Calculated properties

compound  space group  case  method  remark  defect formation energy [eV]
rhombohedral Li₂NbBiO₆  R3  V(Li)⁰ (site 2 of 2), relative to the pure elements, supercell of 40 atoms  MACE-MPA-0 (machine-learned potential)  -  4.5
rhombohedral BiSbSTe₂  R3m  Sb(Bi)⁰, relative to the pure elements, supercell of 35 atoms  PET-MAD-S 1.6+D3(BJ) (machine-learned potential)  -  0.3
monoclinic Ti₇NiSi₈  Cm  V(Ti)⁰ (site 4 of 5), relative to the pure elements, supercell of 32 atoms  LAK  doubtful: it includes the strain energy of another functional's geometry  3.3
hexagonal BaSn₃  P6₃/mmc  V(Ba)⁰, 24-atom simulation cell, Sn-rich chemical potentials  DFT-PBEsol  -  0.7
trigonal ordered Ga₀.₅Al₀.₅P  P3m1  V(P)⁰ (next to 3 Al and 1 Ga), relative to the pure elements, supercell of 36 atoms  WC  doubtful: it includes the strain energy of another functional's geometry  3.9
monoclinic VNbO₄  P2₁/c  Va(Nb)⁰, relative to the pure elements, supercell of 36 atoms  DFT-PBEsol  doubtful  4.1
orthorhombic HfSn₃O₈  Cmmm  Hf(Sn)⁰ (site 1 of 2), relative to the pure elements, supercell of 24 atoms  LAK  doubtful: it includes the strain energy of another functional's geometry  -5.7
Mg2Cu3Ag  R-3m  neutral Mg vacancy, 24-atom cell, from the pure elements  DFT (LDA)  -  1.7
trigonal ordered AlAs₀.₅P₀.₅  P3m1  V(Al)⁰ (next to 1 As and 3 P), relative to the pure elements, supercell of 32 atoms  DFT-PBEsol  doubtful: it includes the strain energy of another functional's geometry  4.5
GaAl3O6  R3  neutral Al vacancy (site 1 of 3), 40-atom cell, from the pure elements  DFT-PBEsol  -  12.2
TaSi2  P3212  neutral Ta vacancy, 27-atom cell, Ta-rich  MACE-MPA-0 (machine-learned potential)  -  3.4
tetragonal K₂MnV₂O₇  P4̄2₁m  Va(K)⁰, relative to the pure elements, supercell of 24 atoms  DFT-PBE  doubtful: it includes the strain energy of another functional's geometry  3.1
trigonal CdHgZnS₃  P3m1  V(Zn)⁰, relative to the pure elements, supercell of 24 atoms  PBE+D3  -  3.7
InAl3N4  Pm  neutral Al-on-In antisite, 32-atom cell, from the pure elements  DFT-PBEsol  doubtful: it includes the strain energy of another functional's geometry  -3.1
Mo6InAs  Pm-3  neutral O interstitial, 32-atom cell, from the pure elements  DFT-r2SCAN  -  0.9
PdCrO₂ delafossite  -  V(Pd)⁰, relative to the pure elements, supercell of 28 atoms  SCAN  not the ground state; doubtful: it includes the strain energy of another functional's geometry  1.9